HSE06 on r2SCAN geometries run on reduced-density amorphous InGaZnO₄ (ρ = 4.75 g cm⁻³), O atom (bonded to 1 In and 2 Zn; 2.84 Å from the defect) at an O vacancy holding two H (charge +2; as one H on metal and a hydroxyl; the missing O was bonded to 1 Ga and 2 Zn; nearest metals Ga at 1.8 Å, Zn at 2.5 Å, Zn at 2.8 Å, In at 3.1 Å and Ga at 3.7 Å) (remark: such values missed their lab check; a learned potential made the glass) finished: ¹⁷O quadrupole coupling C_Q (eQV_zz/h) = 5.07 MHz
r²SCAN run on amorphous In-Ga-Zn-O (In:Ga:Zn = 5:1:3), O atom (bonded to 3 In and 1 Zn; 2.66 Å from the defect) at interstitial H (charge -1; as H on metal; nearest metals Zn at 1.7 Å, In at 1.7 Å, Zn at 2.5 Å, In at 3.1 Å and In at 3.3 Å) (remark: such values missed their lab check; a learned potential made the glass; usually not the lowest form at this charge) finished: ¹⁷O quadrupole coupling C_Q (eQV_zz/h) = -1.20 MHz, quadrupolar asymmetry parameter η_Q = 0.25
HSE06 on r2SCAN geometries run on amorphous In-Ga-Zn-O (In:Ga:Zn = 2:1:1), O atom (bonded to 3 In and 1 Ga; 3.51 Å from the defect) at interstitial H (charge -1; as a hydroxyl; nearest metals Ga at 2.5 Å, Ga at 2.6 Å, In at 2.8 Å, Ga at 3.1 Å and Ga at 3.1 Å) (remark: such values missed their lab check; a learned potential made the glass; it may ionize in a larger cell; metals trap two of the electrons, and in HSE06 such forms are almost never as stable as charge +1; includes a lasting rearrangement of the glass) finished: ¹⁷O quadrupole coupling C_Q (eQV_zz/h) = 3.39 MHz
HSE06 on r2SCAN geometries run on amorphous In-Ga-Zn-O (In:Ga:Zn = 2:1:2), O atom (bonded to 3 In; 3.08 Å from the defect) at interstitial H (charge +1; as a hydroxyl; nearest metals In at 2.5 Å, In at 2.7 Å, In at 2.8 Å, Zn at 2.8 Å and In at 2.9 Å) (remark: such values missed their lab check; a learned potential made the glass; includes a lasting rearrangement of the glass; the sign means little, as η is near 1) finished: ¹⁷O quadrupole coupling C_Q (eQV_zz/h) = 4.45 MHz